Computed values

compound; case; theory; remark; result
W (110), bare; "reaction MoCl5 → MoCl4* + Cl* at a full inhibitor layer of 1-octanethiol (bound by OctSH → C8H17S* + ½ H2; 6.1 per nm²), at a gas pressure of 10 Pa, in a 1.48 nm² simulation cell"; transition-state theory on optB88-vdW//r2SCAN+rVV10; "not checked against measurements; from a constrained structure, not a true saddle; the adsorbed precursor is ionized, so this holds only at about one per cell; the final products' energy is unknown; the top may be a constrained point on the way into the layer; with estimated vibrations"; "log10 of the net turnover frequency in s⁻¹ at 250 °C, neglecting competing reactions -44.1; log10 of the net turnover frequency in s⁻¹ at 400 °C, neglecting competing reactions -34.5; log10 of the net turnover frequency in s⁻¹ at 550 °C, neglecting competing reactions -28.5"
amorphous HfO₂ with 6.7 OH/nm²; "(cyclopentadienyl)tris(dimethylamido)hafnium adsorbed on a full inhibitor layer of benzotriazole (bound by benzotriazole + OH* → C6H4N3* + H2O; 4.2 per nm²), less one molecule per cell,, 1.19 nm² surface unit cell"; optB88-vdW//r2SCAN+rVV10; "not checked against measurements; one patch of a glass that a learned potential made"; E_ads of the molecule (negative = bound) -1.07 eV
clean TiN(100); "reaction [C6H6N]* + InCp → C5H5* + [C6H6N]In (InCp = (cyclopentadienyl)indium) at a full inhibitor layer of aniline (bound by aniline → C6H6N* + ½ H2; 4.5 per nm²), at a gas pressure of 10 Pa, in a 1.78 nm² simulation cell"; transition-state theory on optB88-vdW//r2SCAN+rVV10; "not checked against measurements; from a constrained structure, not a true saddle; its electronic state is in doubt; with estimated vibrations"; "Arrhenius activation energy of the reaction from the adsorbed state at 250 °C 4.16 eV; log10 of the forward rate constant from the adsorbed state (s⁻¹) at 250 °C -27.6"
dried amorphous SiO2, with strained, exposed Si and 1.4 free OH per nm²; "tricarbonyl(trimethylenemethane)ruthenium adsorbed on a full inhibitor layer of (dimethylamino)trimethylsilane (bound by SiMe3(NMe2) → SiC3H9* + C2H6N*; 0.7 per nm²), 1.45 nm² cell, gas at 10 Pa"; transition-state theory on r2SCAN+rVV10; "not checked against measurements; one patch of a glass that a learned potential made; the slab has a lower form; with estimated vibrations"; log10 of the equilibrium site occupancy (fraction of sites) by the intact molecule at 250 °C, neglecting reactions -7.3
Ru (0001), bare; "reaction Co(iPr-amd)2 → C16H33CoN4* + H* (by C-H scission; Co(iPr-amd)2 = bis(N,N'-diisopropylacetamidinato)cobalt), at a gas pressure of 10 Pa, in a 1.57 nm² simulation cell"; transition-state theory on optB88-vdW//r2SCAN+rVV10; r2SCAN+rVV10 missed its lab check on sticking probabilities; "log10(k_rev/s⁻¹) at 250 °C 6.4; log10 of the reaction probability per impingement at T = 250 °C 0.0"
bare Cu(111); "RuO4 adsorbed on a full inhibitor layer of octylphosphonic acid (bound by OctPO3H2 → PC8H18O3* + ½ H2; 5.4 per nm²), 1.48 nm² cell, gas at 10 Pa"; transition-state theory on rev-vdW-DF2//r2SCAN+rVV10; "not checked against measurements; with estimated vibrations"; log10 of the equilibrium site occupancy (fraction of sites) by the intact molecule at 250 °C, neglecting reactions -9.2
bare cubic TaN(100), distorted; "reaction HfCp(OMe)3 → C8H13HfO3* + H* (by C-H scission, with the H going to the surface's N; HfCp(OMe)3 = (cyclopentadienyl)trimethoxohafnium), 1.54 nm² cell, gas at 10 Pa"; transition-state theory on optB88-vdW//r2SCAN+rVV10; "r2SCAN+rVV10 missed its lab check on sticking probabilities; a structure isn't fully relaxed; its electronic state is in doubt; the ideal slab's distortion is peculiar to this cell; the product can fall back, so it assumes a further step that takes 1 s"; "log10 of the net turnover frequency in s⁻¹ at 150 °C, neglecting competing reactions -9.3; log10 of the net turnover frequency in s⁻¹ at 250 °C, neglecting competing reactions -7.7; log10 of the net turnover frequency in s⁻¹ at 350 °C, neglecting competing reactions -6.6; log10 of the net turnover frequency in s⁻¹ at 450 °C, neglecting competing reactions -5.7"
amorphous Si₃N₄ with 4.3×10¹⁴ cm⁻² NH₂ and 4.3×10¹⁴ cm⁻² NH; reaction N-H* + Ni(dmap)2 → N-Ni(dmap)* + Hdmap (Ni(dmap)2 = bis(1-dimethylamino-2-propoxo)nickel), 2.33 nm² surface unit cell; ωB97M-V//r2SCAN+rVV10; "not checked against measurements; its edge-sharing tetrahedra may be unusually reactive; its electronic state is in doubt; one patch of a glass that a learned potential made; the slab has a lower form"; reaction energy from the separated reactants to the separated products 0.87 eV
amorphous Al2O3 with 7.2 F per nm²; reaction MoCl5 → MoCl4* + Cl*, 1.11 nm² cell; rev-vdW-DF2//r2SCAN+rVV10; "not checked against measurements; one patch of a glass that a learned potential made; the slab has a lower form"; energy of the adsorbed products relative to the separated reactants -0.86 eV
Si(100)-(2×1), with one Cl on each dimer atom; reaction MoOCl4 → MoOCl4 (which only trades Cl with the surface, and is left with no bond to it), 1.18 nm² cell, gas at 10 Pa; transition-state theory on HSE06-D3(BJ)//r2SCAN+rVV10; "r2SCAN+rVV10 missed its lab check on sticking probabilities; a product has no bond to the surface, and might desorb; the product can fall back, so it assumes a further step that takes 1 s; the saddle covers only part of the step"; "log10 of the net turnover frequency in s⁻¹ at 150 °C, neglecting competing reactions -9.0; log10 of the net turnover frequency in s⁻¹ at 250 °C, neglecting competing reactions -9.6; log10 of the net turnover frequency in s⁻¹ at 350 °C, neglecting competing reactions -10.1; log10 of the net turnover frequency in s⁻¹ at 450 °C, neglecting competing reactions -10.4"
wurtzite CoO(0001) with 5.7 bridging OH per nm² (a model of cobalt's native oxide), carrying the product of MoOF4 → MoOF3* + F*; reaction MoOF3* + H2 → MoHOF2* + HF, 1.40 nm² cell, gas at 10 Pa; transition-state theory on HSE06-D3(BJ)//r2SCAN+rVV10; "not checked against measurements; a lower path may exist; a spin crossing wasn't calculated; its electronic state is in doubt; the precursor's own reaction is doubtful; the products lie above the transition state; the saddle covers only part of the step"; "log10 of the net turnover frequency in s⁻¹ at 150 °C, neglecting competing reactions -14.5; log10 of the net turnover frequency in s⁻¹ at 250 °C, neglecting competing reactions -11.1; log10 of the net turnover frequency in s⁻¹ at 350 °C, neglecting competing reactions -8.9; log10 of the net turnover frequency in s⁻¹ at 450 °C, neglecting competing reactions -7.2"